Calculated properties

With r2SCAN+rVV10, we obtain for UV$_2$O$_8$ (space group C2/m) a lowest optic-mode frequency ω$_{opt}$,min of 25 cm-1 and a maximum zone-center phonon frequency with LO-TO splitting of 1067 cm-1.

With r2SCAN+rVV10, we obtain for AgC$_2$N$_3$ (space group Cmcm) a lowest optic-mode frequency ω$_{opt}$,min of 13 cm-1, a maximum zone-center phonon frequency with LO-TO splitting of 2389 cm-1 and a total width of the hyperbolic bands of 202 cm-1.